Formula & Space group & Theory & Mean AM spin splitting at the HSE06 level [eV] \\
\hline
CuWO4 & I41/a & HSE06 & 0.048 \\